First-principles data

* WReTe4 (P-6m2), at 4 GPa: rev-vdW-DF2 lattice parameter along the a axis 3.498 Å, unit cell dimension c 13.30 Å, density ρ 10.37 g/cm3, average nearest-neighbor distance 2.704 Å, Re-site bond length averaged over the 6 nearest neighbours 2.686 Å
* PbCdSeTe (R3m): AM05 average volume per atom 28.3 Å³/atom